Simulation summary

## KCdIn6 intermetallic [P4/mmm]
r2SCAN results
CIELAB lightness L*: 85
CIELAB a* (+ red, − green): 2
b* value: 1
colour coordinate C* (CIELAB): 2

## Pd8Ga2Se (palladium gallium selenide) [C2/m]
r2SCAN results
CIELAB lightness L*: 77
CIELAB a* (+ red, − green): 0.00
b* value: 3
colour coordinate C* (CIELAB): 3

## Mg4Cu3Au [P4/mmm]
r2SCAN results
CIELAB lightness L*: 92
CIELAB a* (+ red, − green): -3
b* value: -1
colour coordinate C* (CIELAB): 3

## Pr2Pd2In intermetallic [P4/mbm]
r2SCAN results
CIELAB lightness L*: 75
CIELAB a* (+ red, − green): 0.00
b* value: 1
colour coordinate C* (CIELAB): 1